Computed values

HfZrTi2Si4 in No. 6 (+3.6% biaxial strain in the (001) plane) was studied in RPBE, where its density of states within about 0.2 eV of the Fermi level equals 0.324 states/eV per atom, its energy relative to the unstrained cell equals 31.27 meV/atom and its mean in-plane stress, positive in tension equals 8.167 GPa.